Computed values

InGaZnO4 (indium gallium zinc oxide), primary O recoil, layered, Ga/Zn-ordered structure, axes b < a < c, bonded to 2 Ga and 2 Zn, 182-atom cell at 0 K, kicked about 3° off [-100], 58° from pointing at a bonded neighbour, on a line that passes 0.5 Å from the Ga atom 3.9 Å ahead, one trajectory after a recoil of 24.8 eV by RPBE on r²SCAN geometries (remark: not checked against measurements; may be off, as a trajectory didn't conserve energy well) => trajectory's peak potential energy above that of the defect-free crystal 18.17 eV
MoS2, recoiling Mo atom, 2H polytype, bonded to 6 S, 150-atom cell at 0 K, at r2SCAN+rVV10's lattice, kicked about 3° off [0001], 48° from pointing at a bonded neighbour, on a line that passes 0.2 Å from the S atom 4.7 Å ahead, one trajectory after a recoil of 15.7 eV by RPBE on r²SCAN geometries (remark: not checked against measurements) => trajectory's peak potential energy above that of the defect-free crystal 12.31 eV
Si3N4, primary N recoil, β-Si3N4, PKA on a threefold axis and bonded to 3 Si, 182-atom supercell, 0 K, recoil direction ~3° from [10-10], 6° from the direction to a bonded neighbor, impact parameter 0.2 Å with the Si atom 1.7 Å ahead, single trajectory, recoil energy 46.9 eV by r²SCAN molecular dynamics => PE at 294.29 fs, referenced to the perfect lattice 19.05 eV
AlF3 (aluminum fluoride), primary Al recoil, α-AlF3, coordination 6 (F), 176-atom cell at 0 K, knock-on direction ≈3° from [10-10] and 40° from the nearest bonded neighbour, miss distance 1.1 Å to the F atom 1.4 Å ahead, single run with 81 eV recoil energy by RPBE on r²SCAN geometries (remark: not checked against measurements) => trajectory's peak potential energy above that of the defect-free crystal 48.13 eV